Simulation summary

monoclinic BiSbSe<sub>2</sub>Te (P2/m, No. 10) was studied in r2SCAN+rVV10 (remark: doubtful: it includes the strain energy of another functional's geometry), where its formation energy equals -0.3 eV per atom.
triclinic SnGeSi<sub>8</sub>C<sub>10</sub> (P1, No. 1) was studied in PET-MAD-S 1.6 (machine-learned potential), where its formation energy equals -0.1 eV per atom.
monoclinic TaNb<sub>5</sub>W<sub>6</sub> (Cm, No. 8) was studied in PET-OMat-S (machine-learned potential), where its formation energy equals 0.0 eV per atom.
monoclinic Al<sub>4</sub>P<sub>2</sub>AsSb (Pm, No. 6) was studied in r2SCAN meta-GGA, where its formation energy equals -0.5 eV per atom.